Crystal; Space group; System; Method; Remark; Isotropic ¹⁷O hyperfine constant A_iso [MHz]; Anisotropic ¹⁷O hyperfine coupling constant b (A∥ = a + 2b) [MHz]; e²qQ/h for ¹⁷O [MHz]; η_Q; Atomic spin population (Voronoi partitioning) [electrons]; s contribution to the site's PAW-sphere spin magnetisation [electrons]
θ-aluminum(III) oxide; C2/m; Mg-N pair (Mg_{Al}–N_{O}), charge +1, spin 1/2, on the O site with 3 Al at a mean 1.83 Å and the Al site with 6 O at a mean 1.93 Å, about C1 symmetry, nucleus: O with 3 Al at 1.73 to 1.87 Å, 2.71 Å from the atom with the most spin; HSE06; -; -6.91; -4.10; 3.78; 0.18; 0.021; 0.001
baddeleyite-type hafnium(IV) oxide; -; C-Sn pair (C_{O}–Sn_{Hf}), charge -1, spin 1/2, on the O site with 4 Hf at a mean 2.20 Å, about C1 symmetry, nucleus: O with 3 Hf at 2.08 to 2.14 Å, 2.68 Å from the atom with the most spin; HSE06; this charge is never the stable one; -14.0; -7.25; 1.59; 0.60; 0.044; 0.002